Computed values

| Formula | Symmetry | System | Functional | Computed bandgap energy [eV] | experiment |
|---|---|---|---|---|---|
| (10-10) IrPZr surface | P-62m, hexagonal | 11.0 Å film | PBEsol | 0.00 | - |
| IrSSb | Pca2$_{1}$, orthorhombic | - | HISS | 2.15 | - |
| (110) Pb$_{3}$Se$_{4}$Sn surface | P4/mmm, tetragonal | 15.1 Å film | HISS | 0.83 | - |
| (101) ordered Sn$_{0.5}$Ge$_{0.5}$Se$_{2}$ surface | P-42c, tetragonal | 15.1 Å film | HSE06 | 1.18 | - |
| CoPTi | Pnma, orthorhombic | - | LDA | 0.00 | - |
| HfPdS$_{6}$Zr | P1, triclinic | - | HSE06 | 1.34 | - |
| CSi$_{6}$Sn$_{3}$ | Imm2, orthorhombic | - | HSE06 | 0.00 | - |
| AlO$_{3}$Si | P-31m, trigonal | - | HSE06 | 6.82 | - |
| (110) AlZn surface | P4/mmm, tetragonal | 11.9 Å film | HSE06 | 0.00 | - |
| PtNb2Se6 | C2/m | sheet, 2 layers | HSE06+D3(BJ) | 0.00 | - |
| (100) BFe surface | Cmcm, orthorhombic | 5.7 Å film | HSE06 | 0.00 | bulk BFe (Pnma): band gap 0 eV (a metal, no gap) |
| (100) Cd$_{3}$Se$_{2}$Te surface | Imm2, orthorhombic | 13.2 Å film | HSE06 | 1.97 | - |
| (10-10) Bi$_{2}$PtSr$_{6}$ surface | P-62m, hexagonal | 7.6 Å film | r²SCAN | 0.00 | - |
| (110) Ag$_{5}$Cu$_{4}$ surface | I4/mmm, tetragonal | 8.0 Å film | PBEsol | 0.00 | - |
| Ga$_{2}$SeSi | I-42d, tetragonal | - | PBEsol | 0.98 | - |
| Bi3PS3 | P21/m | (010) surface, 10.2 Å film | HSE06 | 0.44 | - |